Computed values

| crystal | symmetry | case | experiment | method | remark | result |
|---|---|---|---|---|---|---|
| Ni2Mo2Si3Ge | P4mm | - | - | DFT (LDA) | - | formation energy -0.2 eV per atom |
| HgZnSSe | R3m | - | - | DFT-PBEsol | without LO-TO splitting | highest zone-center phonon 294 cm⁻¹ |
| Bi<sub>2</sub>AsTe | R-3m | - | - | DFT-PBEsol | doubtful | density of states within about 0.2 eV of the Fermi level 0.581 states/eV per atom; mean Fermi velocity 9.396 10⁵ m/s |
| TiGeO<sub>4</sub> | I-4 | under biaxial strain of +1.5% in the (001) plane, other dimensions fixed | - | rigid-ion Morse (force field) | doubtful | energy relative to the unstrained cell 6.482 meV/atom; mean in-plane stress, positive in tension 3.050 GPa |
| Al3Sb2As | Cmcm | -2.4% uniaxial strain along [001] | - | PET-MAD-S 1.6 (machine-learned potential) | - | volume 22 Å³ per atom |
| CsY<sub>5</sub>S<sub>8</sub> | C2/m | - | - | DFT-PBEsol | - | volume 26 Å³ per atom |
| Ba<sub>2</sub>CoCuN<sub>2</sub> | Pmmm | - | - | DFT-HSE06 | - | formation energy -0.4 eV per atom |
| niobia | P-1 | - | Nb2O5 (orthorhombic, Pbam): band gap 3.5 eV | DD-RSH-CAM | - | calculated smallest direct gap 5.512 eV |